[PBE] fluorite-type SnO2 (space group Fm-3m): magnetization M = 0.00 μB/atom
[r²SCAN+rVV10] BaPt (space group Pm-3m), (211) surface: surface energy = 0.76 J m⁻²
[PET-MAD, on a structure that it relaxed and DFT didn't] rhodium monosilicide (RhSi) (space group Pnma), (011)-oriented surface: ΔE_ads of COOH (ML potential for both geometry optimisation and energy) = -1.55 eV, ΔE_ads of HCOO (ML potential for both geometry optimisation and energy) = -2.13 eV, ΔE_ads(COOH) − ΔE_ads(HCOO) (MLIP energies, MLIP-optimized structure) = 0.58 eV
[PBEsol] Si: the Si(001) surface with 6 O added, structure 95e57f: net change in energy since the start = -6.65 eV